compound & symmetry & system & theory & atomic volume [A^3/atom] \\
\hline
ordered Sb₂S₀.₅SeTe₁.₅ & #8 & ε_biax = +2% in the (001) plane & PET-OMAD-S+D3(BJ) (machine-learned potential) & 27.1 \\